| compound | symmetry | system | functional | remark | result |
|---|---|---|---|---|---|
| ZrSnS4 | P21 | - | HSE06 hybrid DFT | - | calculated widest gap near the Fermi level 1.541 eV; calculated gap between filled and empty levels 1.541 eV |
| Y2Zn2Al | P4/mbm | - | WC | doubtful: it includes the strain energy of another functional's geometry | energy of formation -0.39 eV/atom |
| Zn2TiO4 | P4322 | Se substituting for O (next to 1 Ti and 3 Zn), 1 in 16 | r2SCAN meta-GGA | - | substitution energy 3.87 eV |
| Ti6TaAlC4 | P-6m2 | neutral Ti vacancy (site 1 of 3), 48-atom cell | HSE06 hybrid DFT | - | density of states within about 0.4 eV of the Fermi level 0.378 states/eV per atom |
| CsHIF7 | P-1 | K substituting for Cs, 1 in 4 | HSE06 hybrid DFT | - | substitution energy 0.23 eV |
| MgCuSb | P63mc | (10-10) surface, 3.7 Å film | r2SCAN+SOC | doubtful: it includes the strain energy of another functional's geometry | surface energy 0.82 J/m2 |
| HfZrB4 | P6/mmm | point defect Ti_Zr, 1 in 4 | r2SCAN+D3(BJ)-ATM | - | density of states within about 0.4 eV of the Fermi level 0.098 states/eV per atom |
| Co2Ni2Cu3 | R3m | - | r2SCAN+rVV10 | - | density of states within about 0.4 eV of the Fermi level 0.740 states/eV per atom; spin polarisation near the Fermi level -60.42 %; largest spin moment on one atom 1.878 μB |
| iridium oxide | Pa-3 | point defect H_O, 3.12% H | SCAN+rVV10 | - | density of states within about 0.4 eV of the Fermi level 0.580 states/eV per atom |
| TiGeSi2O8 | Pm | point defect Ga_Ge, 1 in 4 | r2SCAN meta-GGA | - | lattice constant a 4.344 Å; lattice constant b 2.794 Å; lattice constant c 8.786 Å; mean distance from the doped site to its 6 nearest neighbours 1.942 Å; change in volume per atom 0.619 % |
| Hf2NiCu3Ga2 | P3m1 | - | DFT (PBEsol) | - | bulk modulus 155 GPa |
| Sb2SeTe2 | P-1 | neutral point defect Sb_i, 30-atom cell | r2SCAN+D3(BJ) | - | calculated gap between filled and empty levels 0.000 eV |
| TiIr2 | Fd-3m | - | DFT (PBEsol) | - | energy of formation -0.36 eV/atom |
| γ-CuTi-type TiAg | - | point defect Mg_Ti, 1 in 16 | HSE06 hybrid DFT | - | density of states within about 0.4 eV of the Fermi level 0.339 states/eV per atom |
| BaRu2O6 | Pbam | - | MACE-MPA-0 (machine-learned potential) | - | energy of formation -1.53 eV/atom |
| Sc6Ru5Sn | Immm | - | DFT (PBEsol) | - | calculated band gap 0.00 eV |